DFT results

| Formula | Space group | Case | Method | Result |
|---|---|---|---|---|
| Mg4As2O9 | P-3 | P-3 order with 67% unlike pairs | DFT (PBE) | formation energy -2.0 eV per atom |
| Ni3Fe | R-3m | -3.6% uniaxial strain along [0001], other dimensions held | DFT (PBEsol) | mean distance to the nearest neighbour 2.406 Å; shortest distance from Fe to its first shell of neighbours 2.406 Å; longest distance from Fe to its first shell of neighbours 2.460 Å |